DFT results

compound, space group, case, method, density of states within about 0.2 eV of the Fermi energy [states/eV per atom], strain energy per atom [meV per atom], uniaxial tensile stress (negative in compression) [GPa]
C54 TiSi2, Fddd, -2.4% uniaxial strain along [100], HSE06 hybrid DFT, 0.291, 7.998, -8.087